First-principles data

Crystal, Space group, System, Functional, Result
triclinic GeSiC, "P1, no. 1", "Pb substitutional on Ge (Pb_Ge) (site 3 of 4), on 1 of 8 sublattice sites", HISS, density of states within about 0.4 eV of the Fermi level 0.057 states/eV per atom
monoclinic ordered In0.5Ga0.5S(010) surface, "P21/m, no. 11", t_film = 11.0 Å, DFT-r2SCAN, ionization energy 5.1 eV
hexagonal ScZr8(10-10) surface, "P6/mmm, no. 191", t_film = 22.3 Å, HSE12, calculated band gap 0.0 eV
tetragonal Sn3Ge2Si, "I-4m2, no. 119", -, DFT-HSE06, calculated band gap 0.3 eV